Task: estimate the DFT (r2SCAN) result for the (001) facet of tetragonal N4TaTi4 (I4/m) (remark: on (001), next to Ta and Ti).
Answer: dissociative chemisorption energy of H2 with fragments on neighbouring sites at the r²SCAN level -0.50 eV

Q: What does DFT (r2SCAN) give for the (001) surface of Ag2NiO2 (C2/m) (remark: on (001), next to Ag)?
A: The dissociative chemisorption energy of H2 with fragments on neighbouring sites at the r²SCAN level is -0.43 eV.

Task: estimate the DFT (r2SCAN) result for the (31-2) facet of monoclinic Ca4MnO5 (C2/m) (remark: on (31−2), next to Mn and O).
Answer: dissociative chemisorption energy of H2 with fragments on neighbouring sites at the r²SCAN level 0.07 eV

Task: estimate the DFT (r2SCAN) result for the (100) facet of orthorhombic GdO3Ti (remark: on (100), next to Gd and Ti).
Answer: dissociative chemisorption energy of H2 with fragments on neighbouring sites at the r²SCAN level -1.73 eV

Task: estimate the DFT (r2SCAN) result for the (0001) facet of hexagonal GaN3Y4 (P6_3/mmc) (remark: on the Y side of (0001), next to Y).
Answer: dissociative chemisorption energy of H2 with fragments on neighbouring sites at the r²SCAN level -2.49 eV

Task: estimate the DFT (r2SCAN) result for the (001) facet of orthorhombic MnO4Rb2 (Pnma) (remark: on (001), next to O).
Answer: dissociative chemisorption energy of H2 with fragments on neighbouring sites at the r²SCAN level -0.98 eV

Q: What does DFT (r2SCAN) give for the (100) facet of orthorhombic O7Pb3Ti2 (Cmc2_1) (remark: on (100), next to O and Pb)?
A: The dissociative chemisorption energy of H2 with fragments on neighbouring sites at the r²SCAN level is 0.66 eV.

Task: estimate the DFT (r2SCAN) result for the (100) surface of Mn6FeSnN2 (Fm-3m) (remark: on the Mn2FeSn side of (100), next to Fe and Mn).
Answer: dissociative chemisorption energy of H2 with fragments on neighbouring sites at the r²SCAN level -0.81 eV